First-principles data

In2TeS (Fmmm) by PBEsol → lowest zone-center optical phonon frequency (negative if imaginary) -41.42 1/cm
NbLi3S4 (P-43m), (001)-plane biaxial strain: +2.25%, cell clamped out of plane by PET-OMat-S (machine-learned potential) → lowest zone-center optical phonon frequency (negative if imaginary) 89.65 1/cm